DFT results

With r2SCAN meta-GGA, we obtain for Nb3RhN [Cmcm, no. 63] an interband ε2 (3 eV) of 18 and an interband ε2 (5 eV) of 12. With r2SCAN meta-GGA, we obtain for ScMgPd4Ga2 [R-3m, no. 166] an interband ε2 (0.5 eV) of 99, an interband ε2 (0.75 eV) of 38, an interband ε2 (1 eV) of 22, an interband ε2 (1.25 eV) of 11, an interband ε2 (1.5 eV) of 8.1 and an interband ε2 (2 eV) of 11.